Simulation summary

formula, space group, case, method, average outward breathing displacement of the defect's nearest neighbours [Å], maximum host-atom displacement Δr_max [Å]
Mg4Se3Te, Cm, "neutral Mg vacancy (site 2 of 4), 32-atom cell", DFT (PBEsol), -0.344, 0.714
SiGe5N8, Pm, "point defect Si_Ge^{0} (site 5 of 5), 28 atoms/cell", DFT (PBEsol), -0.080, 0.087
ZrTi3Si4, Cmc21, "point defect V_Si^{0} (site 2 of 3), 32 atoms/cell", r2SCAN meta-GGA, 0.007, 0.080
Ni20B6Sn3, Fm-3m, "point defect V_B^{0}, 29 atoms/cell", r2SCAN meta-GGA, 0.007, 0.032
ScCdInO4, R3m, "point defect Sc_Cd^{0}, 49 atoms/cell", r2SCAN meta-GGA, -0.169, 0.239
MgZn2Te3, Pmm2, "neutral Mg vacancy, 24-atom cell", DFT (PBE), -0.195, 0.260
YSc2AlN4, P2, "point defect V_Y^{0} (site 1 of 2), 32 atoms/cell", DFT (PBE), 0.094, 0.228
GeBiSb3Te7, P3m1, "point defect V_Te^{0} (site 6 of 7), 36 atoms/cell", rev-vdW-DF2, -0.160, 0.388